Crystal & Case & Functional & Remark & Ga incorporation energy per Ga (β-Ga2O3 in, monoclinic ZrO2 out) [eV per Ga] & Doping-induced shift of the dopant-side vacuum level relative to the far-side vacuum level [eV] \\
\hline
a free-standing (100) film of 6 cation layers cut from polar orthorhombic (Pca21) ZrO2 & polar axis c, 1×2 cell, bare, doped with 2 Ga for Zr and 1 O vacancy per 51 Å² cell, dopants in the outermost cation layer & PBEsol on r²SCAN+rVV10 geometries & not checked against measurements; the doped film is only metastable & -0.176 & 0.35 \\